{"formula": "NO/NiSi(111) with mixed Ni/Si termination", "xc": "rev-vdW-DF2", "change in zero-point energy upon adsorption [eV]": 0.06, "net charge of the adsorbed species by Bader analysis [e]": -2.23, "ΔWF on adsorption, 1.16 nm² per adsorbate [eV]": 0.12, "maximum harmonic vibrational wavenumber of the adsorbate [cm^-1]": 715}
{"formula": "SiI₂(CH₃)₂(ads) on Cu(111)", "xc": "rev-vdW-DF2", "change in zero-point energy upon adsorption [eV]": 0, "net charge of the adsorbed species by Bader analysis [e]": 0.11, "ΔWF on adsorption, 0.9 nm² per adsorbate [eV]": -1.54, "maximum harmonic vibrational wavenumber of the adsorbate [cm^-1]": 3041}
{"formula": "SiH₃F(ads) on Mo(110)", "xc": "rev-vdW-DF2", "change in zero-point energy upon adsorption [eV]": -0.05, "net charge of the adsorbed species by Bader analysis [e]": -0.71, "ΔWF on adsorption, 1.12 nm² per adsorbate [eV]": 0.24, "maximum harmonic vibrational wavenumber of the adsorbate [cm^-1]": 1572}
{"formula": "WOF₃(ads) on W(110)", "xc": "rev-vdW-DF2", "change in zero-point energy upon adsorption [eV]": 0.03, "net charge of the adsorbed species by Bader analysis [e]": -1.24, "ΔWF on adsorption, 1.14 nm² per adsorbate [eV]": 0.31, "maximum harmonic vibrational wavenumber of the adsorbate [cm^-1]": 664}